DFT results

one Hf atom on free-standing graphene with a V_1 defect (single C vacancy) was studied in HSE06+rVV10 on r2SCAN+rVV10 geometries (remark: not checked against measurements; leaving the opening costs more), where its barrier to pass through the sheet from where it lands equals 5.29 eV.
Ag adatom on a free-standing 1H-MoSe2 monolayer with two neighbouring V_Se2 column vacancies, top and bottom Se missing in each was studied in HSE06+rVV10 on r2SCAN+rVV10 geometries (remark: not checked against measurements; leaving the opening costs more), where its barrier to pass through the sheet from where it lands equals 0.76 eV and its barrier to pass through the sheet from its deepest site equals 0.98 eV.
Within rev-vdW-DF2 on r2SCAN+rVV10 geometries, Re adatom on a free-standing 1H-WSe2 monolayer with a V_Se2 column vacancy (top and bottom Se of the same column missing) (remark: not checked against measurements; leaving the opening costs more) is found to have a barrier to pass through the sheet from where it lands of 1.18 eV and a barrier to pass through the sheet from its deepest site of 1.28 eV.
Within HSE06+rVV10 on r2SCAN+rVV10 geometries, lone gold atom on a free-standing one-layer 1H-WS2 membrane with one missing S atom in the top face (remark: not checked against measurements) is found to have a barrier to pass through the sheet from where it lands (from above) of 6.64 eV and a barrier to pass through the sheet from where it lands (from below) of 4.46 eV.
Cr adatom on free-standing 1H-WS2 monolayer with a W monovacancy was studied in r2SCAN+rVV10 (remark: not checked against measurements; the atom falls into the opening, which then holds it; leaving the opening costs more), where its barrier to pass through the sheet from where it lands equals 0.00 eV.
Within RPBE on r2SCAN+rVV10 geometries, a single Sc atom on free-standing graphene with a divacancy whose rim is decorated with one H on each of its 4 atoms (remark: not checked against measurements; leaving the opening costs more) is found to have a barrier to pass through the sheet from where it lands of 0.63 eV and a barrier to pass through the sheet from its deepest site of 0.84 eV.
one Au atom on free-standing graphene with a six-atom hole (one ring) whose 6 rim atoms each carry one F was studied in r2SCAN+rVV10 (remark: not checked against measurements), where its barrier to pass through the sheet from where it lands equals 1.78 eV.
Within rev-vdW-DF2 on r2SCAN+rVV10 geometries, Ir adatom on free-standing 1H-MoSe2 monolayer with a Mo monovacancy (remark: not checked against measurements; a trap on the path costs more to leave; leaving the opening costs more) is found to have a barrier to pass through the sheet from where it lands of 0.12 eV.
Within RPBE on r2SCAN+rVV10 geometries, one Ag atom on free-standing monolayer 1T-TiS2 with one S vacancy in the upper face (remark: not checked against measurements; assumes that the spin changes freely) is found to have a barrier to pass through the sheet from where it lands (from above) of 2.41 eV and a barrier to pass through the sheet from where it lands (from below) of 2.20 eV.
Within rev-vdW-DF2 on r2SCAN+rVV10 geometries, one Sr atom on free-standing graphene with a V_1 defect (single C vacancy) (remark: not checked against measurements) is found to have a barrier to pass through the sheet from where it lands of 7.06 eV.
Within r2SCAN+rVV10, one Mo atom on free-standing graphene with a six-atom hole (one ring) whose 6 rim atoms are replaced by O (remark: not checked against measurements) is found to have a barrier to pass through the sheet from where it lands of 0.10 eV and a barrier to pass through the sheet from its deepest site of 1.78 eV.
single Ag atom on suspended graphene with a hexavacancy (one C6 ring missing) whose 6 rim atoms are each saturated with one H was studied in rev-vdW-DF2 on r2SCAN+rVV10 geometries (remark: not checked against measurements), where its barrier to pass through the sheet from where it lands equals 1.32 eV.
one Mn atom on free-standing monolayer 1H-MoTe2 with one Mo vacancy was studied in HSE06+rVV10 on r2SCAN+rVV10 geometries (remark: not checked against measurements; a trap on the path costs more to leave; leaving the opening costs more), where its barrier to pass through the sheet from where it lands equals 0.46 eV.
Within rev-vdW-DF2 on r2SCAN+rVV10 geometries, Ni single atom on pristine 1H-phase MoTe2 monolayer, free-standing (remark: not checked against measurements) is found to have a barrier to pass through the sheet from where it lands of 0.30 eV.
one Cu atom on free-standing monolayer 1H-MoS2 with one S vacancy in the upper face, at 4% biaxial tension was studied in r2SCAN+rVV10 (remark: not checked against measurements; the top is a crossing of two electronic states; from below, a trap on the path costs more to leave), where its barrier to pass through the sheet from where it lands (from above) equals 2.51 eV and its barrier to pass through the sheet from where it lands (from below) equals 1.67 eV.
single Fe atom on freestanding monolayer h-BN with one B vacancy was studied in HSE06+rVV10 on r2SCAN+rVV10 geometries (remark: not checked against measurements; leaving the opening costs more), where its barrier to pass through the sheet from where it lands equals 0.96 eV.